Calculated properties

LaWBO6 (P21); r²SCAN; elastic stiffness constant C11: 179 GPa; elastic stiffness constant C12: 87.0 GPa; elastic stiffness constant C13: 87.9 GPa; elastic stiffness constant C22: 162 GPa; elastic stiffness constant C23: 78.7 GPa; elastic stiffness constant C33: 173 GPa
La2Ba2O5 (No. 62); r²SCAN; elastic stiffness constant C11: 123 GPa; elastic stiffness constant C12: 50.6 GPa; elastic stiffness constant C13: 55.2 GPa; elastic stiffness constant C22: 89.4 GPa; elastic stiffness constant C23: 43.1 GPa; elastic stiffness constant C33: 105 GPa
ScY2LaP4 (No. 10); r²SCAN; elastic stiffness constant C44: 68.8 GPa; elastic stiffness constant C55: 70.2 GPa; elastic stiffness constant C66: 57.9 GPa; elastic stiffness constant C15: -16.4 GPa; elastic stiffness constant C25: 16.7 GPa; elastic stiffness constant C35: 0.2 GPa
BiPd4Mg (No. 12); r²SCAN; elastic stiffness constant C11: 171 GPa; elastic stiffness constant C12: 122 GPa; elastic stiffness constant C13: 102 GPa; elastic stiffness constant C22: 150 GPa; elastic stiffness constant C23: 117 GPa; elastic stiffness constant C33: 137 GPa
Y2Ir3CuSi4 (P-4m2); r²SCAN; elastic stiffness constant C11: 239 GPa; elastic stiffness constant C12: 117 GPa; elastic stiffness constant C13: 147 GPa; elastic stiffness constant C33: 256 GPa; elastic stiffness constant C44: 71.8 GPa; elastic stiffness constant C66: 26.5 GPa
Pd8BaP4 (No. 87); r²SCAN; elastic stiffness constant C16: 0.8 GPa
Ag3Na4KF12 (No. 204); r²SCAN; elastic stiffness constant C11: 69.6 GPa; elastic stiffness constant C12: 31.8 GPa; elastic stiffness constant C44: 17.2 GPa
PtNiP (No. 11); r²SCAN; elastic stiffness constant C11: 230 GPa; elastic stiffness constant C12: 158 GPa; elastic stiffness constant C13: 157 GPa; elastic stiffness constant C22: 266 GPa; elastic stiffness constant C23: 191 GPa; elastic stiffness constant C33: 279 GPa
V4Ge2C (No. 55); r²SCAN; elastic stiffness constant C11: 347 GPa; elastic stiffness constant C12: 136 GPa; elastic stiffness constant C13: 164 GPa; elastic stiffness constant C22: 334 GPa; elastic stiffness constant C23: 82.5 GPa; elastic stiffness constant C33: 266 GPa
FeVTi4 (No. 12); r²SCAN; elastic stiffness constant C11: 199 GPa; elastic stiffness constant C12: 84.8 GPa; elastic stiffness constant C13: 51.8 GPa; elastic stiffness constant C22: 181 GPa; elastic stiffness constant C23: 92.0 GPa; elastic stiffness constant C33: 196 GPa
TiV3O8 (Cc); r2SCAN+U; elastic stiffness constant C11: 278 GPa; elastic stiffness constant C12: 112 GPa; elastic stiffness constant C13: 132 GPa; elastic stiffness constant C22: 246 GPa; elastic stiffness constant C23: 120 GPa; elastic stiffness constant C33: 288 GPa
Ba3As2O6 (No. 2); r²SCAN; elastic stiffness constant C11: 90.1 GPa; elastic stiffness constant C12: 33.6 GPa; elastic stiffness constant C13: 41.9 GPa; elastic stiffness constant C22: 84.0 GPa; elastic stiffness constant C23: 41.0 GPa; elastic stiffness constant C33: 68.0 GPa
LaBO3 (No. 2); r²SCAN; elastic stiffness constant C24: -18.3 GPa; elastic stiffness constant C25: 4.4 GPa; elastic stiffness constant C26: -35.4 GPa; elastic stiffness constant C34: -30.2 GPa; elastic stiffness constant C35: -25.6 GPa; elastic stiffness constant C36: -6.7 GPa
C17H38N4O3 (No. 1); r2SCAN+rVV10; elastic stiffness constant C24: 0.6 GPa; elastic stiffness constant C25: 0.1 GPa; elastic stiffness constant C26: -2.8 GPa; elastic stiffness constant C34: 1.6 GPa; elastic stiffness constant C35: -4.0 GPa; elastic stiffness constant C36: -2.3 GPa
C11H10ClNO2S (No. 2); r2SCAN+rVV10; elastic stiffness constant C45: -2.8 GPa; elastic stiffness constant C46: 0.1 GPa; elastic stiffness constant C56: -0.9 GPa
InAgMgY (No. 216); r²SCAN; elastic stiffness constant C11: 83.7 GPa; elastic stiffness constant C12: 56.2 GPa; elastic stiffness constant C44: 40.6 GPa